Simulation summary

GaN (P4₂/mnm) by DFT-r2SCAN => energy difference ΔE with respect to the wurtzite phase 55.87 meV per atom
AlN (R3m) by HSE12 (remark: doubtful: it includes the strain energy of another functional's geometry) => energy difference ΔE with respect to the wurtzite phase 17.11 meV per atom